First-principles data

## CuMoTeO6 (P21212)
r2SCAN+U+rVV10 results
magnitude of C_Q(Mo): 5.27 MHz
highest NQR transition frequency for Mo: 1.49 MHz
V_zz(Te): -50.5 ×10²¹ V/m²
EFG asymmetry parameter η at the Te site: 0.74

## BaMnBr6 (C2/c)
r2SCAN+U+rVV10 results
magnitude of C_Q(Mn): 9.31 MHz
highest NQR transition frequency for Mn: 2.69 MHz

## BiInS3 (P21/m)
r2SCAN+rVV10 results
magnitude of C_Q(In): 65.4 MHz
highest NQR transition frequency for In: 10.6 MHz

## MgMn3Cl8 (R-3m)
r2SCAN+U+rVV10 results
magnitude of C_Q(Mn): 7.14 MHz
highest NQR transition frequency for Mn: 2.13 MHz

## LiCa2Pt4Si3 (P-4m2)
r2SCAN results
magnitude of C_Q(Ca): 1.06 MHz
highest NQR transition frequency for Ca: 0.205 MHz

## BaCo(SeO3)2 (Pnma)
r2SCAN+U results
magnitude of C_Q(Co): 96.7 MHz
highest NQR transition frequency for Co: 20.3 MHz

## AcTiTaO6 (C2)
r2SCAN results
magnitude of C_Q(Ta): 648 MHz
highest NQR transition frequency for Ta: 133 MHz

## ordered Ta0.5Nb0.5Al3 (P4/mmm)
r2SCAN results
magnitude of C_Q(Nb): 67.8 MHz
highest NQR transition frequency for Nb: 11.3 MHz

## Cs2NpBr2Cl4 (I4/mmm)
r2SCAN+U results
magnitude of C_Q(Br): 60.7 MHz
highest NQR transition frequency for Br: 30.3 MHz
V_zz(Cl): 3.17 ×10²¹ V/m²
EFG asymmetry parameter η at the Cl site: 0.01
magnitude of C_Q(Cl): 6.26 MHz
highest NQR transition frequency for Cl: 3.13 MHz

## MgRu2Ge2 (P4/mbm)
r2SCAN results
magnitude of C_Q(Ru): 19.9 MHz
highest NQR transition frequency for Ru: 5.49 MHz
V_zz(Ge): -5.92 ×10²¹ V/m²
EFG asymmetry parameter η at the Ge site: 0.76
magnitude of C_Q(Ge): 28.1 MHz
highest NQR transition frequency for Ge: 4.45 MHz

## HfAu6Zn6 (P6/mmm)
r2SCAN results
magnitude of C_Q(Zn): 5.98 MHz
highest NQR transition frequency for Zn: 1.76 MHz

## MgNi2H3 (Cmce)
r2SCAN results
magnitude of C_Q(Ni): 6.76 MHz
highest NQR transition frequency for Ni: 3.41 MHz